Calculated properties

YCu3Si2 in C2/m
functional: r2SCAN
ħω_p: 4.05 eV
rms electron group velocity at EF: 6.19 ×10⁵ m/s
ρ0 × λ: 19.7 ×10⁻¹⁶ Ω m²
smallest intraband plasma frequency: 3.31 eV
largest principal plasma frequency: 4.69 eV
ρλ product along the best axis: 15.6 ×10⁻¹⁶ Ω m²

Y4GaCTe in Cmcm
functional: r2SCAN
ħω_p: 2.07 eV
rms electron group velocity at EF: 2.72 ×10⁵ m/s
ρ0 × λ: 33.2 ×10⁻¹⁶ Ω m²
smallest intraband plasma frequency: 1.83 eV
largest principal plasma frequency: 2.27 eV
ρλ product along the best axis: 27.6 ×10⁻¹⁶ Ω m²

SrMg8Al4 in I4/mmm
functional: r2SCAN
ħω_p: 4.82 eV
rms electron group velocity at EF: 7.13 ×10⁵ m/s
ρ0 × λ: 16.4 ×10⁻¹⁶ Ω m²
smallest intraband plasma frequency: 4.12 eV
largest principal plasma frequency: 5.97 eV
ρλ product along the best axis: 11.7 ×10⁻¹⁶ Ω m²

Ni2Pd in Pnma
functional: r2SCAN
ħω_p: 4.83 eV
rms electron group velocity at EF: 3.25 ×10⁵ m/s
ρ0 × λ: 9.96 ×10⁻¹⁶ Ω m²
smallest intraband plasma frequency: 4.34 eV
largest principal plasma frequency: 5.10 eV
ρλ product along the best axis: 7.98 ×10⁻¹⁶ Ω m²

Au4Zn3 in R-3m
functional: r2SCAN
ħω_p: 8.17 eV
rms electron group velocity at EF: 12.5 ×10⁵ m/s
ρ0 × λ: 9.49 ×10⁻¹⁶ Ω m²
smallest intraband plasma frequency: 7.50 eV
largest principal plasma frequency: 8.48 eV
ρλ product along the best axis: 8.95 ×10⁻¹⁶ Ω m²

Ti6Fe5Pt in Cmmm
functional: r2SCAN
ħω_p: 4.37 eV
rms electron group velocity at EF: 3.95 ×10⁵ m/s
ρ0 × λ: 12.0 ×10⁻¹⁶ Ω m²
smallest intraband plasma frequency: 4.27 eV
largest principal plasma frequency: 4.48 eV
ρλ product along the best axis: 11.4 ×10⁻¹⁶ Ω m²

Pd3AuAl4 in R3
functional: r2SCAN
ħω_p: 4.82 eV
rms electron group velocity at EF: 8.57 ×10⁵ m/s
ρ0 × λ: 19.0 ×10⁻¹⁶ Ω m²
smallest intraband plasma frequency: 4.71 eV
largest principal plasma frequency: 4.88 eV
ρλ product along the best axis: 18.7 ×10⁻¹⁶ Ω m²

ordered Ta0.4Nb0.6 in C2/m
functional: r2SCAN
ħω_p: 6.56 eV
rms electron group velocity at EF: 4.82 ×10⁵ m/s
ρ0 × λ: 6.01 ×10⁻¹⁶ Ω m²
smallest intraband plasma frequency: 6.28 eV
largest principal plasma frequency: 6.85 eV
ρλ product along the best axis: 5.70 ×10⁻¹⁶ Ω m²

Zr9Mo4Co in P63/mmc
functional: r2SCAN
ħω_p: 1.96 eV
rms electron group velocity at EF: 1.84 ×10⁵ m/s
ρ0 × λ: 26.4 ×10⁻¹⁶ Ω m²
smallest intraband plasma frequency: 1.90 eV
largest principal plasma frequency: 2.07 eV
ρλ product along the best axis: 23.7 ×10⁻¹⁶ Ω m²

Sr2Cu3ZnGe4 in P-4m2
functional: r2SCAN
ħω_p: 5.15 eV
rms electron group velocity at EF: 7.50 ×10⁵ m/s
ρ0 × λ: 14.4 ×10⁻¹⁶ Ω m²
smallest intraband plasma frequency: 3.74 eV
largest principal plasma frequency: 5.73 eV
ρλ product along the best axis: 11.6 ×10⁻¹⁶ Ω m²

Mg2Rh5SiP2 in P4/mbm
functional: r2SCAN
ħω_p: 4.50 eV
rms electron group velocity at EF: 6.03 ×10⁵ m/s
ρ0 × λ: 16.5 ×10⁻¹⁶ Ω m²
smallest intraband plasma frequency: 2.93 eV
largest principal plasma frequency: 6.59 eV
ρλ product along the best axis: 7.90 ×10⁻¹⁶ Ω m²

MnCoGa2 in P4/mmm
functional: r2SCAN
ħω_p: 4.79 eV
rms electron group velocity at EF: 5.38 ×10⁵ m/s
ρ0 × λ: 12.3 ×10⁻¹⁶ Ω m²
smallest intraband plasma frequency: 4.33 eV
largest principal plasma frequency: 5.60 eV
ρλ product along the best axis: 9.19 ×10⁻¹⁶ Ω m²

TaMoCo6 in P-6m2
functional: r2SCAN
ħω_p: 2.84 eV
rms electron group velocity at EF: 2.62 ×10⁵ m/s
ρ0 × λ: 18.3 ×10⁻¹⁶ Ω m²
smallest intraband plasma frequency: 2.57 eV
largest principal plasma frequency: 2.96 eV
ρλ product along the best axis: 17.1 ×10⁻¹⁶ Ω m²

Y2Au3In5 in Cmc21
functional: r2SCAN
ħω_p: 3.24 eV
rms electron group velocity at EF: 5.69 ×10⁵ m/s
ρ0 × λ: 28.2 ×10⁻¹⁶ Ω m²
smallest intraband plasma frequency: 2.23 eV
largest principal plasma frequency: 4.38 eV
ρλ product along the best axis: 14.8 ×10⁻¹⁶ Ω m²

MgIn12Bi7 in R-3
functional: r2SCAN+rVV10
ħω_p: 3.88 eV
rms electron group velocity at EF: 6.49 ×10⁵ m/s
ρ0 × λ: 22.8 ×10⁻¹⁶ Ω m²
smallest intraband plasma frequency: 3.20 eV
largest principal plasma frequency: 4.97 eV
ρλ product along the best axis: 15.0 ×10⁻¹⁶ Ω m²

LaSc5Al4 in P4/mmm
functional: r2SCAN
ħω_p: 2.90 eV
rms electron group velocity at EF: 3.75 ×10⁵ m/s
ρ0 × λ: 23.6 ×10⁻¹⁶ Ω m²
smallest intraband plasma frequency: 2.38 eV
largest principal plasma frequency: 3.12 eV
ρλ product along the best axis: 20.3 ×10⁻¹⁶ Ω m²

HfAu in P4/nmm
functional: r2SCAN
ħω_p: 4.48 eV
rms electron group velocity at EF: 5.66 ×10⁵ m/s
ρ0 × λ: 14.8 ×10⁻¹⁶ Ω m²
smallest intraband plasma frequency: 3.71 eV
largest principal plasma frequency: 4.82 eV
ρλ product along the best axis: 12.5 ×10⁻¹⁶ Ω m²

Sc2TiRh5Si2 in P4/mbm
functional: r2SCAN
ħω_p: 4.06 eV
rms electron group velocity at EF: 4.75 ×10⁵ m/s
ρ0 × λ: 15.4 ×10⁻¹⁶ Ω m²
smallest intraband plasma frequency: 1.58 eV
largest principal plasma frequency: 6.68 eV
ρλ product along the best axis: 6.02 ×10⁻¹⁶ Ω m²

Zr3Zn5 in Cmcm
functional: r2SCAN
ħω_p: 2.97 eV
rms electron group velocity at EF: 3.13 ×10⁵ m/s
ρ0 × λ: 18.4 ×10⁻¹⁶ Ω m²
smallest intraband plasma frequency: 2.88 eV
largest principal plasma frequency: 3.04 eV
ρλ product along the best axis: 17.4 ×10⁻¹⁶ Ω m²

Sr6Ag16N in Im-3m
functional: r2SCAN
ħω_p: 3.33 eV
rms electron group velocity at EF: 5.51 ×10⁵ m/s
ρ0 × λ: 26.1 ×10⁻¹⁶ Ω m²

BaTiRhP2 in I-4m2
functional: r2SCAN
ħω_p: 2.79 eV
rms electron group velocity at EF: 3.95 ×10⁵ m/s
ρ0 × λ: 25.5 ×10⁻¹⁶ Ω m²
smallest intraband plasma frequency: 1.36 eV
largest principal plasma frequency: 3.28 eV
ρλ product along the best axis: 18.6 ×10⁻¹⁶ Ω m²

LiLuCuAl in F-43m
functional: r2SCAN
ħω_p: 1.31 eV
rms electron group velocity at EF: 3.05 ×10⁵ m/s
ρ0 × λ: 88.7 ×10⁻¹⁶ Ω m²

Ba2CuO2Se in P4/mmm
functional: r2SCAN
ħω_p: 0.71 eV
rms electron group velocity at EF: 1.68 ×10⁵ m/s
ρ0 × λ: 183 ×10⁻¹⁶ Ω m²
smallest intraband plasma frequency: 0.36 eV
largest principal plasma frequency: 0.83 eV
ρλ product along the best axis: 141 ×10⁻¹⁶ Ω m²

Th2MgRuTl in P21/m
functional: r2SCAN
ħω_p: 2.74 eV
rms electron group velocity at EF: 3.60 ×10⁵ m/s
ρ0 × λ: 25.7 ×10⁻¹⁶ Ω m²
smallest intraband plasma frequency: 1.86 eV
largest principal plasma frequency: 3.60 eV
ρλ product along the best axis: 16.1 ×10⁻¹⁶ Ω m²